First-principles data

MoGa (Pnma, #62) / DFT-PBEsol / enthalpy of formation: 0.11 eV per atom
In3B3N4As2 (Amm2, #38) / SG4 (remark: doubtful: it includes the strain energy of another functional's geometry) / enthalpy of formation: 0.12 eV per atom